Calculated properties

ordered HgS0.5Se0.5 (P3m1) by WC (remark: doubtful) → Voigt–Reuss–Hill shear modulus 11.14 GPa, isotropic Young's modulus in the Voigt–Reuss–Hill (VRH) scheme 31.32 GPa, C11 69.98 GPa, C12 50.87 GPa, C13 42.97 GPa, C33 82.98 GPa
ordered AlAs0.5P0.5 (P-4m2), +3% uniaxial strain along [001] by PET-OMAD-S (machine-learned potential) → volume per atom 22 Å3/atom
HfNbC2 (P4/mmm) by DFT-PBEsol → C13 110.3 GPa, C33 663.6 GPa, C44 183.9 GPa, Poisson's ratio (Voigt–Reuss–Hill average) 0.203, longitudinal wave speed cL in a polycrystal 7.347 km/s, isotropic aggregate VS 4.483 km/s
RePtS2Te2 (Imm2) by PET-OMat-S (machine-learned potential) → volume per atom 24 Å3/atom